We ran r²SCAN on GaCuZr (space group P6_3/mmc, No. 194) and found that its elongation of the equilibrium crystal shape is 1, its degree of flatness of the equilibrium particle shape is 1.303, its average surface energy γ_avg of the Wulff particle is 1.66 J/m^2, its E_form (5 nm NP) is -0.266 eV per atom and its sphericity of the Wulff shape is 0.93.
We ran r2SCAN+rVV10 on MgHgSi2P4 (space group I-4) and found that its elongation of the equilibrium crystal shape is 1.01, its degree of flatness of the equilibrium particle shape is 1, its percentage area of the main crystallographic form in the equilibrium habit is 46 %, its average surface energy γ_avg of the Wulff particle is 1.00 J/m^2, its E_form (5 nm NP) is -0.158 eV per atom and its sphericity of the Wulff shape is 0.946.
When Bi6In2Sr5 (space group Pbam, No. 55) is calculated with r2SCAN+rVV10, the elongation of the equilibrium crystal shape is 1.1, the degree of flatness of the equilibrium particle shape is 1.299, the percentage area of the main crystallographic form in the equilibrium habit is 35 %, the average surface energy γ_avg of the Wulff particle is 0.60 J/m^2, the E_form (5 nm NP) is -0.687 eV per atom and the sphericity of the Wulff shape is 0.93.
When Sc2S3 (space group Fddd, No. 70) is calculated with r²SCAN, the elongation of the equilibrium crystal shape is 1.06, the degree of flatness of the equilibrium particle shape is 1.12, the percentage area of the main crystallographic form in the equilibrium habit is 51 %, the average surface energy γ_avg of the Wulff particle is 0.566 J/m^2, the E_form (5 nm NP) is -2.089 eV per atom and the sphericity of the Wulff shape is 0.83.
We ran r²SCAN on TcCo5In2 (space group I4/mmm) and found that its elongation of the equilibrium crystal shape is 1, its degree of flatness of the equilibrium particle shape is 1.02, its percentage area of the main crystallographic form in the equilibrium habit is 34 %, its average surface energy γ_avg of the Wulff particle is 1.61 J/m^2, its E_form (5 nm NP) is 0.333 eV per atom and its sphericity of the Wulff shape is 0.95.
We ran r2SCAN+rVV10 on In2PtSr (space group Cmcm, No. 63) and found that its elongation of the equilibrium crystal shape is 1.01, its degree of flatness of the equilibrium particle shape is 1.11, its percentage area of the main crystallographic form in the equilibrium habit is 30 %, its average surface energy γ_avg of the Wulff particle is 0.985 J/m^2, its E_form (5 nm NP) is -0.605 eV per atom and its sphericity of the Wulff shape is 0.95.
We ran r²SCAN on TaTiC (space group Pnma, No. 62) and found that its elongation of the equilibrium crystal shape is 1, its degree of flatness of the equilibrium particle shape is 1.085, its percentage area of the main crystallographic form in the equilibrium habit is 32 %, its average surface energy γ_avg of the Wulff particle is 2.91 J/m^2, its E_form (5 nm NP) is -0.419 eV per atom and its sphericity of the Wulff shape is 0.95.
When double perovskite OsInCa2O6 is calculated with r²SCAN, the elongation of the equilibrium crystal shape is 1.07, the degree of flatness of the equilibrium particle shape is 1, the percentage area of the main crystallographic form in the equilibrium habit is 21 %, the average surface energy γ_avg of the Wulff particle is 1.387 J/m^2, the E_form (5 nm NP) is -2.113 eV per atom and the sphericity of the Wulff shape is 0.95.
We ran r2SCAN+rVV10 on chalcopyrite SnCdSb2 and found that its elongation of the equilibrium crystal shape is 1.01, its degree of flatness of the equilibrium particle shape is 1, its percentage area of the main crystallographic form in the equilibrium habit is 30 %, its average surface energy γ_avg of the Wulff particle is 0.58 J/m^2, its E_form (5 nm NP) is 0.099 eV per atom and its sphericity of the Wulff shape is 0.98.
When Cu2CsSe3 (space group Cmcm, No. 63) is calculated with r2SCAN+rVV10, the elongation of the equilibrium crystal shape is 1.14, the degree of flatness of the equilibrium particle shape is 1.262, the average surface energy γ_avg of the Wulff particle is 0.34 J/m^2, the E_form (5 nm NP) is -0.472 eV per atom and the sphericity of the Wulff shape is 0.91.
When NbB3 (space group C2/c, No. 15) is calculated with r2SCAN+rVV10, the elongation of the equilibrium crystal shape is 1.04, the degree of flatness of the equilibrium particle shape is 1.57, the percentage area of the main crystallographic form in the equilibrium habit is 27 %, the average surface energy γ_avg of the Wulff particle is 2.33 J/m^2, the E_form (5 nm NP) is -0.362 eV per atom and the sphericity of the Wulff shape is 0.89.
When PtNi2LaB (space group Imma, No. 74) is calculated with r²SCAN, the elongation of the equilibrium crystal shape is 1.13, the degree of flatness of the equilibrium particle shape is 1.174, the percentage area of the main crystallographic form in the equilibrium habit is 37 %, the average surface energy γ_avg of the Wulff particle is 1.57 J/m^2, the E_form (5 nm NP) is -0.476 eV per atom and the sphericity of the Wulff shape is 0.94.
We ran r2SCAN+rVV10 on ScPt8 (space group I4/mmm) and found that its elongation of the equilibrium crystal shape is 1.03, its degree of flatness of the equilibrium particle shape is 1, its percentage area of the main crystallographic form in the equilibrium habit is 51 %, its average surface energy γ_avg of the Wulff particle is 2.25 J/m^2, its E_form (5 nm NP) is -0.242 eV per atom and its sphericity of the Wulff shape is 0.95.
We ran r2SCAN+rVV10 on Ni2Dy5Sb (space group I4/mcm, No. 140) and found that its elongation of the equilibrium crystal shape is 1, its degree of flatness of the equilibrium particle shape is 1.12, its percentage area of the main crystallographic form in the equilibrium habit is 20.2 %, its average surface energy γ_avg of the Wulff particle is 1.27 J/m^2, its E_form (5 nm NP) is -0.368 eV per atom and its sphericity of the Wulff shape is 0.97.
We ran r²SCAN on Li2SrTa2O7 (space group I4/mmm) and found that its elongation of the equilibrium crystal shape is 1, its degree of flatness of the equilibrium particle shape is 1.13, its percentage area of the main crystallographic form in the equilibrium habit is 33 %, its average surface energy γ_avg of the Wulff particle is 1.07 J/m^2, its E_form (5 nm NP) is -2.941 eV per atom and its sphericity of the Wulff shape is 0.89.
We ran r²SCAN on Eu3GeO (space group Imma) and found that its elongation of the equilibrium crystal shape is 1.01, its degree of flatness of the equilibrium particle shape is 1.03, its percentage area of the main crystallographic form in the equilibrium habit is 45 %, its average surface energy γ_avg of the Wulff particle is 0.771 J/m^2, its E_form (5 nm NP) is -1.504 eV per atom and its sphericity of the Wulff shape is 0.96.